Simulation summary

At the PBEsol ΔSCF on r2SCAN+rVV10 geometries level, a Si atom (in C2H8NSi; bonded to 2 H and N, and to F of the surface) of reacted SiH3(NMe2) (split into C2H8FNSi (with F from the slab, with no bond to the surface) and H (on Si)) on F-covered Si(100)-p(2×1) with all dimers doubly occupied (one F per dimer Si) (surface coverage 0.85 nm⁻²) (remark: its lab check passed, but had no case like this; other products may be lower) shows a Si 2p3/2 core ionization energy (relative to the vacuum level of the surface with no adsorbate, calibrated using one experimental peak) of 107.19 eV and a Si 2p3/2 CLS relative to the substrate component of 1.55 eV.
At the PBE0-D3(BJ)//ωB97X-D3(BJ) level, the vapor-phase conversion of Pt(CH3)F5 and Al(CH3)3 into Pt(CH3)2F4 and Al(CH3)2F by exchange of ligands (remark: not checked against measurements; a species has a lower, rearranged form; strong spin-orbit coupling is left out; a species is a high-lying triplet, not what would really form) shows a 298 K reaction enthalpy of -376.2 kJ mol⁻¹.